Simulation summary

* monoclinic AgCdInSe3 (Cm), Cm ordering, 57% unlike pairs: PBEsol energy relative to the Cm order with 71% unlike pairs 3.772 meV/atom